Simulation summary

1. (0001) surface of β-Si3N4 covered by 6.0 NH2 and 6.0 NH per nm², reaction N-H* + ZrCl4 → N-ZrCl3* + HCl (first ligand exchange), 1.50 nm² surface cell: ωB97M-V//r²SCAN+rVV10 (remark: r2SCAN+rVV10 missed its lab check on barriers; a higher saddle may lie on the way) ΔE‡ measured from the infinitely separated reactants -0.63 eV, ΔE‡_rev (referenced to an intermediate) 0.67 eV
2. amorphous SiO2 with 4.1 OH/nm², reaction [C2H3O2]* + Ta(NMe2)5 → NMe2* + [C2H3O2]Ta(NMe2)4 (Ta(NMe2)5 = pentakis(dimethylamido)tantalum) at a full inhibitor layer of acetic acid (bound by AcOH + OH* → C2H3O2* + H2O; 3.4 per nm²), less one molecule per cell,, 1.45 nm² supercell: optB88-vdW//r²SCAN+rVV10 (remark: not checked against measurements; an unconfirmed saddle; one patch of a glass that a learned potential made; the slab has a lower form) transition-state level, with the zero of energy at the separated reactants 0.26 eV, E_a from the adsorbed state 1.39 eV
3. Cu(111) (clean surface), reaction Zr(NMe2)4 → C8H23N4Zr* + H* (by C-H scission; Zr(NMe2)4 = tetrakis(dimethylamido)zirconium) at a full inhibitor layer of butanethiol (bound by BuSH → C4H9S* + ½ H2; 6.1 per nm²), less one molecule per cell,, 1.48 nm² supercell: r²SCAN+rVV10 (remark: not checked against measurements) transition-state level, with the zero of energy at the separated reactants 2.21 eV, E_a from the adsorbed state 2.90 eV, transition-state destabilization by the inhibitor (positive if raised), inhibited minus uninhibited surface at their respective best sites 3.42 eV
4. Ru(0001) (clean surface), reaction TaCl5 → TaCl4* + Cl* at a full inhibitor layer of aniline (bound by aniline → C6H6N* + ½ H2; 1.9 per nm²), 1.57 nm² supercell: r²SCAN+rVV10 (remark: not checked against measurements; a higher saddle may lie on the way; the inhibitors move aside, over an unknown barrier) transition-state level, with the zero of energy at the separated reactants -2.51 eV, E_a from the adsorbed state 0.17 eV, transition-state destabilization by the inhibitor (positive if raised), inhibited minus uninhibited surface at their respective best sites 1.44 eV